DFT results

Ni2RhCu2 in #12 was studied in r²SCAN, where its resistivity times mean free path along worst axis equals 11.7 ×10⁻¹⁶ Ω m² and its spin polarisation of current equals 34 %.
Within r2SCAN shifted to the HSE06 gap, Li3Sc2TiS6 in #12 is found to have a refractive index at long wavelengths of 2.48, an electronic permittivity of 6.15, a refractive index at 589 nm of 2.63, a birefringence at long wavelengths of 0.221, a birefringence at 589 nm of 0.333 and an onset of direct absorption at 1 per μm of 1.77 eV.
LaTaSi3 in #194 was studied in r²SCAN, where its elastic constant (C11) equals 246 GPa, its elastic constant (C12) equals 83.4 GPa, its elastic constant (C13) equals 64.1 GPa, its elastic constant (C33) equals 222 GPa and its elastic constant (C44) equals 82.8 GPa.
Within r²SCAN, VMnFeCo in #216 is found to have a volume of 12.3 Å³ per atom.
Ni2BiS in #122 was studied in r²SCAN, where its quadrupole coupling size (Bi) equals 494 MHz, its highest NQR line (Bi) equals 82.3 MHz, its field gradient Vzz (S) equals -3.01 ×10²¹ V/m², its field gradient's asymmetry (S) equals 0.00, its quadrupole coupling size (S) equals 5.04 MHz and its highest NQR line (S) equals 2.52 MHz.
ScRu2Sb in #225 was studied in r²SCAN, where its sunlight absorbed by an opaque piece equals 50 %, its daylight through a 10 nm film equals 17 % and its mean interband ε2 from 800 to 2500 nm equals 11.
Within r²SCAN, Rh5Cu in P4/mmm is found to have a permittivity at 633 nm (ε1) of -34 and a permittivity at 633 nm (ε2) of 29.
antimony arsenide (SbAs) in #166 was studied in r2SCAN+rVV10, where its mean Bader basin volume (Sb) equals 27.5 Å³ and its mean Bader basin volume (As) equals 24.8 Å³.
Within r²SCAN, Li4BaN2 in #141 is found to have a distance to the next valence band of 0.00 eV.
lithium yttrium bromide (Li3YBr6) in #15 was studied in r2SCAN+rVV10, where its energy above hull equals 5 meV/atom, its cohesive energy equals 3.70 eV/atom and its density equals 3.84 g/cm³.
FeNbF6 in #2 was studied in r2SCAN+U, where its elastic constant (C45) equals -4.8 GPa, its elastic constant (C46) equals -2.4 GPa and its elastic constant (C56) equals -12.9 GPa.
V5Al in #65 was studied in r²SCAN, where its electrons per atom (filled shells, V 3d) equals 3.9, its band centre from the Fermi level (filled shells, V 3d) equals -1.68 eV, its electrons per atom (filled shells, Al 3p) equals 2.6 and its band centre from the Fermi level (filled shells, Al 3p) equals -2.85 eV.
Hf2TiC3 in #164 was studied in r²SCAN, where its unscreened plasma energy of free electrons equals 3.73 eV, its lowest plasmon equals 21.98 eV, its sunlight absorbed by an opaque piece equals 51 %, its daylight through a 10 nm film equals 32 %, its width of hyperbolic range equals 0.00 eV and its mean interband ε2 from 800 to 2500 nm equals 25.
Within r²SCAN, CsGdCr2O8 in #164 is found to have an electron mass (in the ab plane) of 1.7 m_e and an electron mass (along c) of 4.5 m_e.
Within r2SCAN+rVV10, Rb2HfTeS2 in #63 is found to have an electron effective mass of 0.70 electron masses.
Within r²SCAN, ordered Hf0.5Zr0.5Mo2 in #216 (remark: metallic, and in good metals electrons carry most of the heat) is found to have an electronic thermal conductivity by Wiedemann Franz at 300 K of 58 W/(m K), a bulk over shear modulus of 3.04, a longitudinal sound speed of 5.38 km/s, a transverse sound speed of 2.57 km/s, a mean sound speed of 2.89 km/s, a Debye temperature of 328 K and a minimum lattice thermal conductivity of 0.85 W/(m K).
Within r2SCAN+rVV10, C13H13BrN2O2 in #4 is found to have a nearest neighbours (H–N) of 1.01 Å, a nearest neighbours (C–H) of 1.08 Å, a nearest neighbours (C–N) of 1.16 Å, a nearest neighbours (C–O) of 1.21 Å, a nearest neighbours (C–C) of 1.39 Å and a nearest neighbours (C–Br) of 1.90 Å.
Within r²SCAN, HfTa3Co2 in #42 (remark: metallic, and in good metals electrons carry most of the heat) is found to have a bulk over shear modulus of 3.49, a longitudinal sound speed of 4.44 km/s, a transverse sound speed of 2.02 km/s, a mean sound speed of 2.28 km/s, a Debye temperature of 271 K and a minimum lattice thermal conductivity of 0.75 W/(m K).
Within r²SCAN, Cu2AlSe2S in #9 is found to have a mean Bader basin volume (Cu) of 14.1 Å³, a mean Bader basin volume (Al) of 6.1 Å³, a mean Bader basin volume (Se) of 30.4 Å³ and a mean Bader basin volume (S) of 25.6 Å³.
Within r²SCAN, Ta5Nb6Au in #71 is found to have a mean Bader charge (Ta) of -0.05 e, a mean Bader charge (Nb) of 0.30 e and a mean Bader charge (Au) of -1.56 e.
Within HSE06, PaSBr3 in #12 is found to have a calculated least direct gap of 2.68 eV, a calculated band gap with spin-orbit coupling of 2.40 eV and a calculated least direct gap with spin-orbit coupling of 2.45 eV.
Within r²SCAN, HoCd2 in P6/mmm is found to have a mean Bader basin volume (Ho) of 19.0 Å³ and a mean Bader basin volume (Cd) of 26.1 Å³.
Within r2SCAN+rVV10, Ba3Br5Cl in #15 is found to have a hole mass (along b) of 0.50 m_e, a hole mass (at 21° from c) of 2.6 m_e and a hole mass (at 2° from [101]) of 3.1 m_e.
Within r2SCAN+rVV10, C10H9CdNO8 in #2 is found to have a gap slope with pressure of 0.9 meV/GPa, a calculated gap slope with log volume of -0.01 eV, a calculated least direct gap slope with log volume of -0.52 eV and a hydrostatic bulk modulus of 14.6 GPa.
MgIn2F8 in C2/m was studied in r²SCAN, where its elastic constant (C46) equals 12.2 GPa.
Cu2MnAsO6 in P1 was studied in r2SCAN+U, where its mean Bader charge (Cu) equals 1.25 e, its mean Bader charge (Mn) equals 1.85 e, its mean Bader charge (As) equals 2.84 e and its mean Bader charge (O) equals -1.20 e.
Within r²SCAN, Ag3Au3Ga2 in Cmcm is found to have a mean Bader charge (Ag) of 0.14 e, a mean Bader charge (Au) of -0.54 e and a mean Bader charge (Ga) of 0.60 e.
LaThN2 in #166 was studied in r²SCAN, where its formation energy equals -1.70 eV per atom.
Within r²SCAN, BaGa2Sn3 in #191 is found to have a states at the Fermi level of 0.42 per eV per atom.
Within r²SCAN, NaCa2AtO6 in #14 is found to have a volume of 13.5 Å³ per atom.
Ba2ZrOSe3 in Immm was studied in r2SCAN+rVV10, where its field gradient Vzz (Ba) equals 5.70 ×10²¹ V/m², its field gradient's asymmetry (Ba) equals 0.05, its quadrupole coupling size (Ba) equals 32.5 MHz, its highest NQR line (Ba) equals 16.3 MHz, its field gradient Vzz (Zr) equals -22.2 ×10²¹ V/m² and its field gradient's asymmetry (Zr) equals 0.02.
Within r²SCAN, Zr3Rh4Ge4 in #71 is found to have an interband ε2 (3 eV) of 15 and an interband ε2 (5 eV) of 9.9.